Compound; Symmetry; Case; Method; Remark; Result
amorphous Si40C44H60 (SiC:H, [H] = 42 at.%); -; reaction Si-H + NH3 → Si-NH2 + H2 of one molecule with one Si-H bond, one typical 1.49 Å Si–H bond, bonded neighbours: 2 H and 2 C for the target Si, 1 Si for the outgoing H; r²SCAN on r²SCAN+rVV10 geometries; "barely checked against measurements; the glass is a bond-switching model; probably about 0.2 eV too low, to judge by coupled cluster on molecules"; "transition-state energy relative to the gas-phase molecule and pristine glass 2.23 eV; energy barrier relative to the most stable pre-reaction complex at the bond 2.05 eV"
germanium; Fd-3m; vacancy-type Frank partial dislocation, b = 1/3⟨111⟩, line direction ⟨110⟩, stacking fault on (111), lowest-energy core structure found, dislocation dipole array with core separation 16 Å; r2SCAN meta-GGA; not checked against measurements; "coefficient of ln(R/rc) in the elastic energy per unit length 0.376 eV/Å; excess volume per unit length, ΔV/L 4.0 Å³/Å"
hydroxylated monoclinic ZrO2(-111), with 4.5 bridging OH per nm²; -; "reaction [C2H5O]* + MoO2Cl2 → Cl* + [C2H5O]MoO2Cl at a full inhibitor layer of ethanol (bound by EtOH + OH* → C2H5O* + H2O; 4.5 per nm²), 1.33 nm² cell, gas at 10 Pa"; transition-state theory on r²SCAN+rVV10; "not checked against measurements; no saddle was found; other bonds change too; the products lie above the transition state; with estimated vibrations"; "base-10 logarithm of the per-site net rate in s⁻¹ at 250 °C, assuming no competing reactions 1.5; base-10 logarithm of the per-site net rate in s⁻¹ at 400 °C, assuming no competing reactions 4.1; base-10 logarithm of the per-site net rate in s⁻¹ at 550 °C, assuming no competing reactions 4.1"
clean NiSi(010) slab (Miller indices referred to the Pnma cell with b shortest); -; "Cl atom (bonded to S, and to Ni of the surface; one of 2 alike) of intact adsorbed SOCl2, surface concentration Γ = 0.89 nm⁻²"; r²SCAN ΔSCF on r²SCAN+rVV10 geometries; "its lab check passed, but had no case like this; the thin slab distorts; the surface is metastable, as it has a lower form; at best metastable, as a reacted form is lower"; Cl 2p3/2 core-electron binding energy (CEBE) from EF on a scale anchored to one measured line 198.09 eV
disilicon dinitride oxide; Cmc21; complex formed by an Al-for-Si substitution and an O vacancy, charge 0, spin 1/2, about C1 symmetry, nucleus: O with 2 Si at 1.62 to 1.63 Å, 3.72 Å from the atom with the most spin, mean of 2 alike; r²SCAN on HSE06 geometries; this charge is never the stable one; "¹⁷O quadrupole coupling constant -5.16 MHz; atomic spin population (Voronoi partitioning) 0.003 electrons"
monoclinic HfO2; P21/c; interstitial H next to interstitial H, charge +1, spin 1/2, about C1 symmetry, nucleus: Hf with 7 O at 2.10 to 2.23 Å and 1 H at 2.37 Å, with the most spin; DD-PBE0 on HSE06 geometries; "hardly checked against measurements for such a metal; this charge is never the stable one; the orbital term is left out, and may be large; the isotropic part lacks core polarization"; "isotropic hyperfine coupling constant of ¹⁷⁷Hf -15.5 MHz; dipolar ¹⁷⁷Hf hyperfine coupling constant T (A∥ = a_iso + 2T) 7.43 MHz"
iridium; Fm-3m; freestanding 1.16-nm-thick (100)-oriented thin film, 6 ML thick; r2SCAN meta-GGA; not checked against measurements; "per-atom excess energy E_exc vs. bulk (0 K) 0.479 eV atom⁻¹; surface excess energy based on nominal area at 0 K 3.10 J m-2"
InGaZnO4 in the amorphous phase; -; "O atom (bonded to 1 In, 1 Ga and 1 Zn; to 1 In, 1 Ga and 2 Zn without the defect; 2.72 Å from the defect) at interstitial H (charge +1; as a hydroxyl; nearest metals Zn at 2.5 Å, In at 2.6 Å, Ga at 3.0 Å, In at 3.0 Å and In at 3.2 Å)"; LAK on r²SCAN geometries; "such values missed their lab check; a learned potential made the glass; includes a lasting rearrangement of the glass"; ¹⁷O quadrupole coupling constant (C_Q) 5.47 MHz